Computed values

gaseous GaFI2 | ωB97M-V//r²SCAN+rVV10 (remark: only r2SCAN+rVV10 has a lab check's verdict) | E_dim per dimer (negative = bound) -1.60 eV